r2SCAN run on intermetallic ScPt8 (I4/mmm, #139) finished: colour CIELAB (L*) = 83, colour CIELAB (a*) = 1, colour CIELAB (b*) = 5, colour CIELAB (C*) = 5
r2SCAN run on magnesium tungsten boride (MgWB4) (P6/mmm, #191) finished: field gradient Vzz (Mg) = 0.32 ×10²¹ V/m², field gradient's asymmetry (Mg) = 0.00, quadrupole coupling size (Mg) = 1.54 MHz, highest NQR line (Mg) = 0.463 MHz, field gradient Vzz (W) = -0.47 ×10²¹ V/m², field gradient's asymmetry (W) = 0.00
r2SCAN+rVV10 run on C6H6ClNO2S (Cc, #9) finished: mean electron mass = 8.00 m_e
r2SCAN run on lithium tantalum oxide (Li7TaO6) (R3, #146) finished: bulk over shear modulus = 1.61, longitudinal sound speed = 6.69 km/s, transverse sound speed = 3.90 km/s, mean sound speed = 4.33 km/s, Debye temperature = 616 K, minimum lattice thermal conductivity = 1.8 W/(m K)
r2SCAN run on holmium chromium boride (Ho3CrB7) (Cmcm, #63) finished: mean Bader charge (Ho) = 1.55 e, mean Bader charge (Cr) = 0.91 e, mean Bader charge (B) = -0.79 e
HSE06 run on lithium calcium uranium fluoride (LiCaUF8) (I-4, #82) finished: calculated band gap = 3.5 eV
r2SCAN run on YCu2Ge (Cmcm) finished: plasma frequency = 4.17 eV, rms Fermi velocity = 4.97 ×10⁵ m/s, resistivity times mean free path = 15.5 ×10⁻¹⁶ Ω m², lowest plasma frequency = 3.34 eV, highest plasma frequency = 4.99 eV, resistivity times mean free path along best axis = 11.5 ×10⁻¹⁶ Ω m²
r2SCAN + spin-orbit coupling run on C17H16N2O3 (P-1, #2) finished: valence spin splitting = 0.00 meV, valence spin splitting coefficient α = 0.00 eV Å, conduction spin splitting = 0.00 meV, conduction spin splitting coefficient α = 0.00 eV Å
r2SCAN run on cobalt hafnium germanide (Co2HfGe) (Fm-3m, #225) finished: reflectance (450 nm) = 43 %, reflectance (550 nm) = 56 %, reflectance (633 nm) = 47 %, reflectance (650 nm) = 46 %
r2SCAN run on ScTi5Ru6 (Immm) finished: shear modulus = 108 GPa, Young's modulus = 277 GPa, Poisson ratio = 0.28, density = 8.38 g/cm³, hydrostatic bulk modulus = 215 GPa, universal anisotropy index = 0.44
r2SCAN run on Pd8SnBi2 (Immm) finished: states at the Fermi level = 0.40 per eV per atom
r2SCAN run on Ni4PdAu (F-43m) finished: site moments (Ni) = 0.65 μB, site moments (Pd) = 0.10 μB